Computed values

1. LuGa2 in Imma: r²SCAN energy below which phonons contribute half of the electrical resistivity at 77 K 12 meV
2. HgCd4S5 in R3m, 300 K: r2SCAN+rVV10 phonon frequency below which 50% of the heat is carried 52 cm^-1, phonon frequency below which 90% of the heat is carried 117 cm^-1
3. TiVO4 in Cm: r2SCAN+U F_vib including zero-point energy at 50 K 74 meV atom⁻¹, F_vib including zero-point energy at 100 K 74 meV atom⁻¹, F_vib including zero-point energy at 200 K 67 meV atom⁻¹, F_vib including zero-point energy at 298 K 54 meV atom⁻¹, F_vib including zero-point energy at 600 K -21 meV atom⁻¹, F_vib including zero-point energy at 1000 K -175 meV atom⁻¹
4. Tc2P3 in C2/m: HSE06 with spin–orbit coupling zero-doping Seebeck coefficient at 300 K in the third most conductive principal direction 6 uV/K, zero-doping Seebeck coefficient at 600 K in the third most conductive principal direction 11 uV/K, zero-doping Seebeck coefficient at 900 K in the third most conductive principal direction 14 uV/K
5. La2YRhO6 in P21/c: HSE clamped-ion dielectric permittivity ε(∞) 4.76, refractive index n 2.18, n_max − n_min 0.035, normal-incidence reflectance below the band gap 0.138, clamped-ion polarisability 18.3 Å³ per formula unit
6. barium fluosilicate (BaSiF6) in R-3m: r²SCAN dν/dP of the highest-wavenumber mode 4.7 cm-1/GPa, mode Grüneisen parameter of the highest-frequency phonon 0.41, minimum mode Grüneisen parameter γ_min (ω ≥ 50 cm-1) 0.15, volumetric elastic modulus 62 GPa
7. CuMn2GeS4 in I-42m: r²SCAN F_vib including zero-point energy at 50 K 34 meV atom⁻¹, F_vib including zero-point energy at 100 K 30 meV atom⁻¹, F_vib including zero-point energy at 200 K 11 meV atom⁻¹, F_vib including zero-point energy at 298 K -18 meV atom⁻¹, F_vib including zero-point energy at 600 K -150 meV atom⁻¹, F_vib including zero-point energy at 1000 K -383 meV atom⁻¹
8. CuInGeSe4 in I-4, electrons as charge carriers: r2SCAN with spin–orbit coupling Seebeck coefficient S at T = 300 K and doping concentration 1e+18 cm⁻³ -266 uV/K, Seebeck coefficient S at T = 300 K and doping concentration 1e+19 cm⁻³ -103 uV/K, Seebeck coefficient S at T = 300 K and doping concentration 1e+20 cm⁻³ -47 uV/K
9. BaMgSe2 in Cmcm, free holes: r2SCAN with spin–orbit coupling Seebeck coefficient S at T = 600 K and doping concentration 1e+18 cm⁻³ 626 uV/K, Seebeck coefficient S at T = 600 K and doping concentration 1e+19 cm⁻³ 429 uV/K, Seebeck coefficient S at T = 600 K and doping concentration 1e+20 cm⁻³ 240 uV/K, Seebeck coefficient S at T = 600 K and doping concentration 1e+21 cm⁻³ 95 uV/K
10. Hf2CP in P6_3/mmc: r²SCAN volume per atom 15.2 A^3/atom
11. CsAg3Se2 in C2/m, free holes: HSE06 with spin–orbit coupling Seebeck coefficient S at T = 600 K and doping concentration 1e+18 cm⁻³ 619 uV/K, Seebeck coefficient S at T = 600 K and doping concentration 1e+19 cm⁻³ 421 uV/K, Seebeck coefficient S at T = 600 K and doping concentration 1e+20 cm⁻³ 226 uV/K, Seebeck coefficient S at T = 600 K and doping concentration 1e+21 cm⁻³ 80 uV/K
12. YBiV2O8 in I-4m2: r²SCAN F_vib including zero-point energy at 50 K 68 meV atom⁻¹, F_vib including zero-point energy at 100 K 66 meV atom⁻¹, F_vib including zero-point energy at 200 K 55 meV atom⁻¹, F_vib including zero-point energy at 298 K 36 meV atom⁻¹, F_vib including zero-point energy at 600 K -56 meV atom⁻¹, F_vib including zero-point energy at 1000 K -234 meV atom⁻¹